{"compound": "Co3NiSi8", "space_group": "R-3m, No. 166", "system": "-1% biaxial strain parallel to (0001)", "method": "PBEsol", "unit cell dimension a [Å]": 3.724, "c [Å]": 37.22, "mass per unit volume [g cm⁻³]": 5.128, "mean distance to the closest neighbouring atom [Å]": 2.280, "minimum first-shell distance around Si [Å]": 2.265, "longest Si–neighbour distance in the first coordination sphere [Å]": 2.650}
{"compound": "Zr3Mn2Ga6", "space_group": "Pmmn, No. 59", "method": "PBE", "unit cell dimension a [Å]": 5.427, "b lattice parameter [Å]": 8.771, "c [Å]": 7.745}
{"compound": "CdZnO2", "space_group": "P-4m2, No. 115", "system": "+2.4% biaxial strain parallel to (001)", "method": "PBEsol", "unit cell dimension a [Å]": 3.447, "c [Å]": 4.715, "mass per unit volume [g cm⁻³]": 6.220, "mean distance to the closest neighbouring atom [Å]": 2.043, "minimum first-shell distance around O [Å]": 1.994, "longest O–neighbour distance in the first coordination sphere [Å]": 2.192}
{"compound": "PbCd3Te4", "space_group": "R3m, No. 160", "method": "PBEsol", "unit cell dimension a [Å]": 4.612, "c [Å]": 48.07, "mass per unit volume [g cm⁻³]": 5.935, "mean distance to the closest neighbouring atom [Å]": 2.847}
{"compound": "TbTiFe11C", "space_group": "Imm2, No. 44", "method": "PBE", "unit cell dimension a [Å]": 4.836, "b lattice parameter [Å]": 8.535, "c [Å]": 8.475}
{"compound": "In4Te2SeS", "space_group": "P3m1, No. 156", "system": "-3% biaxial strain parallel to (0001)", "method": "PBE+D3(BJ)", "unit cell dimension a [Å]": 4.024, "c [Å]": 17.30, "mass per unit volume [g cm⁻³]": 5.650, "mean distance to the closest neighbouring atom [Å]": 2.699, "minimum first-shell distance around Se [Å]": 2.659, "longest Se–neighbour distance in the first coordination sphere [Å]": 2.659}
{"compound": "BaSrTi2O6", "space_group": "P4/mmm", "system": "+0.75% uniaxial strain along [001]", "method": "PBE", "unit cell dimension a [Å]": 3.975, "c [Å]": 8.021, "mass per unit volume [g cm⁻³]": 5.460, "mean distance to the closest neighbouring atom [Å]": 2.148, "minimum first-shell distance around Ba [Å]": 2.811, "longest Ba–neighbour distance in the first coordination sphere [Å]": 2.867}
{"compound": "CdNiO2", "space_group": "R-3m, No. 166", "system": "+1.2% biaxial strain parallel to (0001)", "method": "PBE", "unit cell dimension a [Å]": 3.210, "c [Å]": 15.45, "mass per unit volume [g cm⁻³]": 7.342, "mean distance to the closest neighbouring atom [Å]": 2.207, "minimum first-shell distance around Ni [Å]": 2.153, "longest Ni–neighbour distance in the first coordination sphere [Å]": 2.153}
{"compound": "GaAlPSb", "space_group": "P3m1, No. 156", "system": "+3% biaxial strain parallel to (0001)", "method": "PBEsol", "unit cell dimension a [Å]": 4.205, "c [Å]": 6.682, "mass per unit volume [g cm⁻³]": 4.049, "mean distance to the closest neighbouring atom [Å]": 2.473, "minimum first-shell distance around P [Å]": 2.377, "longest P–neighbour distance in the first coordination sphere [Å]": 2.519}
{"compound": "Ge2As2Te5", "space_group": "P-3m1, No. 164", "system": "+2% biaxial strain parallel to (0001)", "expt.": "unstrained Ge2As2Te5 (trigonal, P-3m1): a = 4.084, c = 17.01 Å, density 6.3 g/cm³ (X-ray density)", "method": "rev-vdW-DF2", "unit cell dimension a [Å]": 4.232, "c [Å]": 16.31, "mass per unit volume [g cm⁻³]": 6.124, "mean distance to the closest neighbouring atom [Å]": 2.939, "minimum first-shell distance around Ge [Å]": 2.982, "longest Ge–neighbour distance in the first coordination sphere [Å]": 3.006}
{"compound": "AlP", "space_group": "P63mc, No. 186", "system": "at a pressure of 10 GPa", "expt.": "AlP (cubic, F-43m) at ambient pressure: density 2.4 g/cm³ (300 K)", "method": "LDA", "unit cell dimension a [Å]": 3.723, "c [Å]": 6.126, "mass per unit volume [g cm⁻³]": 2.618, "mean distance to the closest neighbouring atom [Å]": 2.283, "avg. NN distance at the Al site (4 neighbors) [Å]": 2.285}
{"compound": "CuSn4", "space_group": "Ccce, No. 68", "method": "PBEsol", "unit cell dimension a [Å]": 6.287, "b lattice parameter [Å]": 11.83, "c [Å]": 6.277, "mass per unit volume [g cm⁻³]": 7.660, "mean distance to the closest neighbouring atom [Å]": 2.754, "minimum first-shell distance around Sn [Å]": 2.754}